## tetragonal CuMnSb [I-4m2], (110) plane strained biaxially by +1.5%
MACE-MPA-0 (machine-learned potential) results
energy relative to the unstrained cell: 2.315 meV/atom
mean in-plane stress, positive in tension: 1.291 GPa

## cubic silicon nitride, (001) plane strained biaxially by -1.6%
GFN1-xTB (tight binding) results
energy relative to the unstrained cell: 7.745 meV/atom
mean in-plane stress, positive in tension: -8.839 GPa

## cubic LiPb2O6I [Fm-3m], (111) plane strained biaxially by -3%
PET-MAD-S 1.6 (machine-learned potential) results
energy relative to the unstrained cell: 16.21 meV/atom
mean in-plane stress, positive in tension: -7.090 GPa

## SnSb2Te4, freestanding sheet, strained +3% along both in-plane axes
PBEsol results
energy relative to the unstrained cell: 12.55 meV/atom
mean in-plane stress, positive in tension: 2.792 N/m